DFT results

crystal; symmetry; method; hole Fröhlich mass [m0]; Fröhlich effective mass for electrons [m0]
cubic Cd₃HgS₄; P-43m, #215; r2SCAN; 0.73; 0.12